Computed values

one Nb atom on free-standing monolayer 1H-WSe2 with one W vacancy | HSE06+rVV10 on r²SCAN+rVV10 geometries (remark: not checked against measurements; a trap on the path costs more to leave; from below, a trap on the path costs more to leave; leaving the opening costs more; this method shows no barrier at that structure) | barrier to pass through the sheet from where it lands (from above) -0.04 eV | barrier to pass through the sheet from where it lands (from below) -0.04 eV
Cr single atom + V_Se(top) in free-standing 1T-PtSe2 monolayer | RPBE on r²SCAN+rVV10 geometries (remark: not checked against measurements) | barrier to pass through the sheet from where it lands (from above) 1.78 eV | barrier to pass through the sheet from where it lands (from below) 0.28 eV
one ruthenium atom on free-standing graphene with a double vacancy whose 4 edge atoms are replaced by nitrogen | rev-vdW-DF2 on r²SCAN+rVV10 geometries (remark: not checked against measurements; leaving the opening costs more) | barrier to pass through the sheet from where it lands 0.09 eV
one Cl atom on free-standing pristine monolayer h-BN | r²SCAN+rVV10 (remark: r2SCAN+rVV10 missed the one such barrier measured; bonds of the sheet break open; the atom probably desorbs more easily than it passes) | barrier to pass through the sheet from where it lands 9.40 eV